At the r²SCAN+rVV10 level, Hf single atom + V_S(top) + V_S(bottom), nearest pair, in free-standing 1T-TiS₂ monolayer (transition-state structure for through-plane migration across the sheet) (remark: the spin state depends on the k-mesh) shows a Hirshfeld magnetic moment of Hf of 0.17 μ_B and a total magnetisation of 3.99 μ_B.